We ran DD-RSH-CAM on tellurium incorporated on the sulfur sublattice (site 1 of 5) in 15R-zinc monosulfide (on 1 of 15 sublattice sites) and found that its computed largest gap near E$_{F}$ is 3.605 eV and its computed gap between the highest occupied and lowest unoccupied levels is 3.605 eV. Experiment gives undoped ZnS (phase not stated) a band gap of 3.67 eV (bulk).
We ran HISS on a (0001)-oriented slab of intermetallic Ag$_{4}$Cu (parent-cubic {111} orientation, thickness of about 11 Å, with replacement of the outermost silver by palladium) and found that its computed band gap is 0.00 eV.
We ran r2SCAN+rVV10 on Cd substituting for Ca in Ca2MnPd3As4 (P-4m2) (1 in 8) (remark: doubtful) and found that its net spin magnetic moment per cell is 15.21 μ_B.
When Ti$_{5}$Se$_{4}$ (titanium selenide) (I4/m, No. 87) is calculated with DFT (LDA), the average DOS within approximately ±0.4 eV of the Fermi level is 0.793 states/eV per atom.